DFT results

Calculations on trigonal ClH₃Pb₂ (P-3m1) with HSE06+BSE yield a median energy of the optical transitions of 3.876 eV. Calculations on hexagonal xenon (P6₃/mmc) with LDA yield a median energy of the optical transitions of 9.565 eV and an energy relative to the bcc structure of -12.13 meV/atom. With r2SCAN, we obtain for orthorhombic Cd₂InNaS₄ (Pmm2) a median energy of the optical transitions of 6.058 eV and an energy relative to the I-42m order of 51.39 meV/atom. With PBEsol, we obtain for orthorhombic disodium oxide (Pnma) a median energy of the optical transitions of 6.100 eV. Calculations on zincblende magnesium selenide (-1.5% (001) biaxial strain) with PBEsol yield a median energy of the optical transitions of 5.929 eV, an energy relative to the unstrained cell of 1.693 meV/atom and a mean in-plane stress, positive in tension of -0.654 GPa. With MN15-L, we obtain for orthorhombic Ag₂Cl₃Li (Fmmm) a median energy of the optical transitions of 9.206 eV. With MGGAC, we obtain for calcite-type AlBO3 (R-3c) a median energy of the optical transitions of 15.48 eV. Calculations on monoclinic ordered Si₁.₅Ge₀.₅C₃ (Cm) (uniaxial [100] strain of +2.4%) with r2SCAN yield a median energy of the optical transitions of 7.277 eV, an energy relative to the unstrained cell of 9.620 meV/atom and a uniaxial stress, positive in tension of 12.84 GPa. Calculations on monoclinic Pb₆S₂SeTe₃ (C2/m) (+1.5% (001) biaxial strain) with r2SCAN yield a median energy of the optical transitions of 2.599 eV, an energy relative to the unstrained cell of 2.954 meV/atom and a mean in-plane stress, positive in tension of 1.023 GPa. With r2SCAN, we obtain for ZnIn2SnSb4 (Fmm2) a median energy of the optical transitions of 2.756 eV. With LDA, we obtain for trigonal BrSbTe (P3m1) a median energy of the optical transitions of 3.035 eV. Calculations on rhombohedral O₆Si₂SnZn (R3) with r²SCAN+rVV10 yield a median energy of the optical transitions of 8.778 eV. With LAK, we obtain for cubic Cs₂F₆KSb (Fm-3m) a median energy of the optical transitions of 11.93 eV. Calculations on orthorhombic AuClS₂ (C222₁) (+1% axial strain along [100] at fixed cross-section) with r²SCAN+D3(BJ) yield a median energy of the optical transitions of 2.468 eV, an energy relative to the unstrained cell of 0.780 meV/atom and a uniaxial stress, positive in tension of 1.170 GPa. With LAK, we obtain for trigonal CsGe₂KSb₂ (P3m1) (at the lattice parameters of CsKGe₂As₂) a median energy of the optical transitions of 3.625 eV. With r2SCAN, we obtain for Al4CO4 (Cmc21) (+6.75% shear strain between [010] and [100]) a median energy of the optical transitions of 9.740 eV, an energy relative to the unstrained cell of 11.65 meV/atom and a shear stress of 4.486 GPa.